| Crystal | Space group | System | Theory | Remark | Log10 of the vacancies per host atom needed to trap half of the S (100 °C) | Log10 of the vacancies per host atom needed to trap half of the S (400 °C) | Log10 of the vacancies per host atom needed to trap half of the S (800 °C) |
|---|---|---|---|---|---|---|---|
| Al | Fm-3m | S–vacancy complex | r2SCAN+rVV10 on rescaled r2SCAN geometries | not checked against measurements | -30.7 | -17.8 | -11.8 |
| IrSi | Pnma | one S atom captured by the Si monovacancy | r²SCAN | not checked against measurements | -62.0 | -34.7 | -22.1 |